Within r²SCAN molecular dynamics, the recoil ejection of V from the surface of clean VN(100) (PKA: V with 5 V–N bonds to the surface, depth from topmost atom: 0.33 Å, E_PKA = 8.125 eV, direction: outward normal, cell: 0.67 nm², temperature: 0 K, one trajectory) is found to have an atomic-sphere magnetic moment of the V at t = 110.62 fs of 3.39 Bohr magnetons and an atomic-sphere magnetic moment of the V at t = 141.49 fs of 3.44 Bohr magnetons.